DFT results

Zr_Ti in CaTi2O4 (Cmcm) (1 in every 12 substituted) was studied in HSE06 (remark: doubtful: it includes the strain energy of another functional's geometry), where its substitution energy equals -0.13 eV.
Within MACE-MPA-0 (machine-learned potential), Pt substituting for Ti in TiPdGe (P31m) (1 in 9) is found to have a substitution energy of 0.93 eV.
Hf_Sb in Bi2Sb2STe5 (P-1) (1 in every 6 substituted) was studied in r²SCAN+D3(BJ) (remark: doubtful), where its substitution energy equals -2.50 eV.
Within r²SCAN+D3(BJ)-ATM+SOC, Cd_Ga in Y2Ir3GaSi4 (P-4m2) (1 in every 4 substituted) is found to have a substitution energy of 0.66 eV.
Within PBEsol+D3(BJ), Pb substituting for In (site 2 of 4) in In4Ga2AsSb5 (P3m1) (1 in 12) (remark: doubtful: it includes the strain energy of another functional's geometry) is found to have a substitution energy of 0.91 eV.
Within PBEsol, La substituting for Pu in PuIr2 (Fd-3m) (1 in 8) is found to have a substitution energy of 0.10 eV.
Within r2SCAN, W_Sb (site 2 of 2) in hexagonal GeSb4Te7 (P-3m1) (1 in every 16 substituted) (remark: doubtful: it includes the strain energy of another functional's geometry) is found to have a substitution energy of 1.39 eV.
Within r²SCAN+D3(BJ)-ATM, Pt_Pd in HfPd2Te6 (P-3m1) (1 in every 8 substituted) is found to have a substitution energy of -0.36 eV.
Within PBEsol, Co_Pd in NbPdSi (Pnma) (1 in every 8 substituted) is found to have a substitution energy of 0.05 eV.
Within WC, Ni_Pt in Mo5RuPtAl (Pmm2) (1 in every 4 substituted) (remark: doubtful: it includes the strain energy of another functional's geometry) is found to have a substitution energy of 0.62 eV.
Within HSE06, Zr_Ca in Ca2PtAu (Fm-3m) (1 in every 16 substituted) (remark: doubtful: it includes the strain energy of another functional's geometry) is found to have a substitution energy of -0.02 eV.
Si substituting for C in YScCS (P63mc) (1 in 8) was studied in r2SCAN, where its substitution energy equals 1.52 eV.
Within OFR2, W_Nb in Zr2NbSi2 (P4/mbm) (1 in every 6 substituted) (remark: doubtful: it includes the strain energy of another functional's geometry) is found to have a substitution energy of 0.64 eV.
Within HSE06, W substituting for Sc in ScGaAl (P-6m2) (1 in 12) (remark: doubtful) is found to have a substitution energy of 3.27 eV.
Within r²SCAN+D3(BJ)-ATM, Zr_In in cubic InAs (F-43m) (1 in every 27 substituted) (remark: doubtful) is found to have a substitution energy of 0.08 eV.
Within PET-MAD-S 1.6 (machine-learned potential), Ga_Al (7-fold site) in YPd4Al3 (R-3m) (1 in every 12 substituted) is found to have a substitution energy of 0.33 eV.
Zr_Ta in TiTaGe (I4/mmm) (1 in every 10 substituted) was studied in LDA (remark: doubtful: it includes the strain energy of another functional's geometry), where its substitution energy equals 0.12 eV.
A substitutional K impurity at the Rb site in elpasolite Rb2NaHoF6 (sublattice concentration 1/6) was studied in PBEsol (remark: doubtful: the run may have ended in a false, metastable or unconverged electronic or spin state), where its substitution energy equals 0.45 eV.
Within r²SCAN+D3(BJ), Si substituting for In (site 2 of 5) in In5GaSe6 (P3m1) (1 in 20) is found to have a substitution energy of 2.03 eV.
Within r2SCAN, Cd_Bi in PdSn6Bi2 (P31m) (1 in every 6 substituted) is found to have a substitution energy of -0.13 eV.
Within HSE06, Sc_La (8-fold site) in La2SiO5 (P21/c) (1 in every 8 substituted) is found to have a substitution energy of 1.41 eV.
Sc_Sr in Sr2TiTaO6 (Fm-3m) (1 in every 8 substituted) was studied in PBEsol (remark: doubtful: the cell's symmetry or starting geometry may have kept it from a lower structure), where its substitution energy equals 3.02 eV.
Within HSE06, Sb_Ag (site 1 of 2) in Ag3PSe4 (Pmn21) (1 in every 12 substituted) is found to have a substitution energy of 0.89 eV.
Within PBEsol, Sb_Sn in Ba2Sr3Ga5Sn (P-6m2) (1 in every 4 substituted) (remark: doubtful) is found to have a substitution energy of -0.74 eV.